Computed values

* rutile (titania), (110) facet, 16.2 Å thick film: r2SCAN+rVV10 electron affinity 5.60 eV; vs experiment: TiO2 (rutile, P42/mnm): electron affinity 3.9 eV (approximate)
* Sb2Se3 (antimony triselenide) (Pnma, No. 62), 2D form, 2 monolayers: DFT (LDA) electron affinity 4.57 eV; vs experiment: Sb2Se3 (Pnma): electron affinity 4.15 eV
* SnGeS2Se2 (Pm, No. 6), 2D form, 1 monolayer: rev-vdW-DF2 (remark: doubtful) electron affinity 5.94 eV
* ZnSiN2 (zinc silicon nitride) (P3m1, No. 156), (11-20) facet, 6.1 Å thick film: DFT (LDA) electron affinity 4.07 eV
* AuTlI4 (P21/c), sheet, 2 layers: rev-vdW-DF2 electron affinity 5.69 eV
* GaAlAs2 (R3m, No. 160), (11-20) facet, 6.0 Å thick film: hybrid DFT (HSE06) electron affinity 4.73 eV
* Mo2S3Se (P2/m), sheet, 1 layer: DFT (LDA) (remark: doubtful) electron affinity 3.91 eV
* Mg2ZnSi3N6 (Cm, No. 8), (010) facet, 4.6 Å thick film: PW91 electron affinity 3.96 eV
* galena (lead(II) sulfide), (001) facet, 12.0 Å thick film: DFT (PBE) electron affinity 3.17 eV; vs experiment: PbS (Fm-3m): electron affinity 4.6 eV (300 K)
* ferroelectric LN (R3c, No. 161), (11-20) facet, 5.2 Å thick film: DFT (PBE) electron affinity 2.75 eV; vs experiment: LiNbO3 (R3c): electron affinity 1.5 eV
* MgCdSe2 (I-42d, No. 122), (110) facet, 17.0 Å thick film: DFT (PBEsol) electron affinity 4.26 eV
* InAlN2 (R3m, No. 160), (11-20) facet, 8.3 Å thick film: PBEsol+D3 electron affinity 4.31 eV
* beta-zirconium nitride iodide, 2D form, 1 monolayer: PBE+D3(BJ) electron affinity 4.35 eV
* PbGeS3, 2D form: revPBE+D3(BJ) electron affinity 3.48 eV
* rock salt yttrium mononitride (Fm-3m, No. 225), (001) facet, 14.6 Å thick film: LAK electron affinity 2.71 eV
* In2GaP3 (Imm2, No. 44), (010) facet, 12.1 Å thick film: DFT (LDA) electron affinity 4.16 eV
* KScO2 (R-3m, No. 166), (11-20) facet, 9.6 Å thick film: DFT (LDA) electron affinity 1.29 eV
* Zn2GeO4 (zinc germanate) (I-42d, No. 122), (110) facet, 7.6 Å thick film: HSE06@PBE electron affinity 4.94 eV
* SnGeTe2 (R3m, No. 160), (11-20) facet, 6.4 Å thick film: DFT (PBE) electron affinity 3.95 eV
* Sr2MgB2S6 (C2/m, No. 12), (100) facet, 14.5 Å thick film: HSE06@PBE electron affinity 2.56 eV
* ScNbSi2 (Pmn21), (100) surface, 3.7 Å film: DFT (LDA) electron affinity 4.03 eV
* Sc2TaNbO8 (Immm, No. 71), (001) facet, 10.3 Å thick film: DFT (PBE) electron affinity 4.87 eV
* BaAg2SnS4 (I222, No. 23), (010) facet, 3.6 Å thick film: r2SCAN+rVV10 electron affinity 3.67 eV
* TiGeO4 (Cmmm), (010) surface, 16.3 Å film: vdW-DF-cx electron affinity 6.63 eV